{"compound": "Rb2KPuCl6", "space_group": "P21/c", "method": "r²SCAN+U", "width of the fully spin-polarized energy window below the VBM [eV]": 1.98, "energy separation between the spin-up and spin-down conduction band minima [eV]": 1.67}